{"formula": "HfZr3O8", "sg": "Amm2, No. 38", "case": "-3% (001) biaxial strain", "xc": "HSE06@PBE", "theoretical smallest direct gap [eV]": 6.490}
{"formula": "Ba2CuSe3", "sg": "P-6, No. 174", "xc": "DFT-PBE", "volume [Å³ per atom]": 40.5}
{"formula": "InSbSe2Te", "sg": "R3m", "case": "on the lattice of BiSbSe2Te", "xc": "PBE+D3(BJ)", "theoretical smallest direct gap [eV]": 1.009}
{"formula": "SrZn2Ge2", "sg": "I4/mmm, No. 139", "xc": "optB88-vdW", "density of states within about 0.2 eV of the Fermi level [states/eV per atom]": 0.248}